YZr4O9 (space group P1) by vdW-DF-C09 → theoretical band gap 0.00 eV